Computed values

rev-vdW-DF2 predicts that the band of the Si-H stretch of SiH bonded to three Si (one mode per cell) at the reacting site after the step GeH3* → GeH* + H2(g) (at two bonded surface atoms (Si-GeH3 and Si-H)) on Si(110) covered with hydrogen except at the reacting site (1.3 nm² surface cell) (remark: not checked against measurements; the product may have lower forms) has an infrared intensity (per cell, field normal to the surface) of 3.6 km/mol.

GGA-PBEsol predicts that the band of the bend of OH bonded to Hf and Zr (the higher in wavenumber of 2 such; one mode per cell) at the reacting site after the step Hf-O-H* + ZrCl4 → Hf-O-ZrCl3* + HCl (earlier: HfCl4 binds at O-H and loses Cl as HCl, then H2O replaces the grafted group's Cl with OH, releasing HCl (three times)) on α-cristobalite SiO2(101) with 4.9 single silanols per nm² (1.6 nm² cell) (remark: not checked against measurements; the product may have lower forms) has an infrared intensity (per cell, field normal to the surface) of 100 km/mol.

GGA-PBEsol predicts that the band of the N-H stretch of hydrogen-bonded NH bonded to Hf and Si (one mode per cell) at the reacting site after the step N-H* + HfCp(NMe2)3 → N-Hf(C5H5)(NMe2)2* + HNMe2 on β-Si$_{3}$N$_{4}$(0001) (NH$_{2}$: 6.0 nm⁻², NH: 6.0 nm⁻²) (1.5 nm² surface cell) (remark: not checked against measurements; the product may have lower forms; rough, from few k-points) has an infrared intensity (per cell, summed over both in-plane directions) of 540 km/mol.